Simulation summary

- KTP-type RbTiO5As: HSE06 computed minimum vertical gap between the valence and conduction bands 4.84 eV, computed E_g (with SOC) 4.84 eV
- SrPdPtSn2 [P4/nmm]: r2SCAN hyperbolic window width 0.00 eV, mean interband ε″ (800–2500 nm) 36
- Co2TaHfH6 [No. 38]: r2SCAN average QTAIM charge of Hf 1.88 e, average QTAIM charge of Ta 1.65 e, average QTAIM charge of Co -0.24 e, average QTAIM charge of H -0.51 e
- Nb2Rb5S4Br9 [No. 71]: r2SCAN+rVV10 E_form -1.51 eV per atom